| crystal | space group | functional | surface formation energy [J m⁻²] |
|---|---|---|---|
| AuCo8Ge8Te7(001) slab | P1 | DFT-r2SCAN | 0.63 |
| NiIr2Si(101) slab | I4/mcm | DFT-r2SCAN | 2.39 |